Computed values

K on Sn's site next to Y on Sn's site in alpha-SnO (space group P4/nmm) (charge 0, atom: Y with 4 O at 2.15 to 2.25 Å, part of the defect) was studied in r2SCAN meta-GGA, where its ground-state partial charge on yttrium from Bader analysis equals 2.12 e.

The aluminum-oxygen pair (Al(Y)–Oᵢ) in cubic yttrium(III) oxide (Y site (6 × O, 2.25–2.33 Å), q = +2) was studied in r2SCAN meta-GGA, where its mean QTAIM charge q(Y) of 3 atoms 3.8 Å from the centre of the defect equals 2.21 e, its Y Bader charge (one atom, 3.9 Å from the defect center) equals 2.19 e, its Y Bader charge (one atom, 4.2 Å from the defect center) equals 2.21 e, its O Bader charge (one atom, 4.2 Å from the defect center) equals -1.46 e and its O Bader charge (one atom, 4.3 Å from the defect center) equals -1.46 e.

Within r2SCAN meta-GGA, yttrium diffusion via vacancies in molybdenum mononitride (MoN) (space group Pnma) (on the Mo site, paired with a V_Mo, axes b < c < a) (remark: a structure wasn't relaxed in its final electronic state) is found to have a QB(Y, TS) from Bader charge analysis of 1.87 e, a magnetic moment of Y at the transition state of 0.03 μ_B, a V_rel (saddle point) of 6.8 Å³, a d_min(Y-N) at the TS of 2.24 Å and a d_min(Y-Mo) at the TS of 2.82 Å.